{"compound": "clean (0001) surface of ruthenium", "system": "O atom (in C8H10O2Ru; bonded to C, and to Ru of the surface; one of 2 alike) of the adsorbed product of the step Ru(dmbd)(CO)3 → Ru(dmbd)(CO)2* + CO* (dmbd = 2,3-dimethylbutadiene), θ = 0.99 nm⁻²", "method": "r²SCAN ΔSCF on r²SCAN+rVV10 geometries", "remark": "its lab check passed, but had no case like this; the product may have lower forms", "O 1s XPS peak position on a Fermi-referenced binding-energy scale calibrated with one measured line [eV]": 530.69}